First-principles data

r2SCAN gives hexagonal Be3 O18 Si6 Y2 (space group P6/mcc) a ρ of 2.89 g cm⁻³, an energy relative to the most stable decomposition products of 26 meV/atom and an atomization energy per atom of 6.58 eV per atom. PBEsol predicts that cubic Ge1 Mg3 N1 (space group Pm-3m) has a ρ of 3.48 g cm⁻³ and a DOS at EF of 0.66 per eV per atom. r2SCAN gives tetragonal P2 Pd2 Tb1 (space group P4/nmm) a ρ of 8.48 g cm⁻³, an energy relative to the most stable decomposition products of 87 meV/atom and a DOS at EF of 0.28 per eV per atom. r2SCAN predicts that cubic Laves phase LaAl2 (space group Fd-3m) has a ρ of 4.76 g cm⁻³, an energy relative to the most stable decomposition products of -65 meV/atom, an atomization energy per atom of 4.25 eV per atom and a DOS at EF of 0.62 per eV per atom. Measurements on LaAl2 (Fd-3m) find a density of 4.74 g/cm³ (X-ray density). PBEsol predicts that tetragonal Mg1 Pt2 Sn2 (space group P-4m2) has a ρ of 9.30 g cm⁻³ and a DOS at EF of 0.50 per eV per atom. r2SCAN predicts that orthorhombic Br1 Cl1 H1 Li1 (space group Pmn21) has a ρ of 2.67 g cm⁻³, an energy relative to the most stable decomposition products of 24 meV/atom and an atomization energy per atom of 2.78 eV per atom. r2SCAN+rVV10 predicts that hexagonal Be1 Li1 Sb1 (space group P63mc) has a ρ of 4.54 g cm⁻³, an energy relative to the most stable decomposition products of 14 meV/atom and an atomization energy per atom of 3.09 eV per atom. r2SCAN+rVV10 gives triclinic Cl6 Ta1 Tl1 (space group P-1) a ρ of 4.58 g cm⁻³, an energy relative to the most stable decomposition products of 22 meV/atom and an atomization energy per atom of 3.90 eV per atom.